First-principles data

low-density amorphous structure of InGaZnO$_{4}$ at 5.53 grams per cubic centimetre, O atom (bonded to 1 Ga and 2 Zn; to 1 Ga and 3 Zn without the defect; 3.40 Å from the defect) at interstitial H (charge +1; as a hydroxyl; nearest metals Zn at 2.4 Å, Zn at 2.4 Å, Zn at 2.4 Å, Ga at 2.4 Å and In at 2.7 Å) by r2SCAN (remark: such values missed their lab check; a learned potential made the glass) => quadrupole coupling C_Q of ¹⁷O 3.86 MHz, field-gradient asymmetry η 0.34